Simulation summary

Calculations on monoclinic Cu9K2S6 (#5) with r²SCAN yield a magnetic moment per atom of 0.00 μB/atom.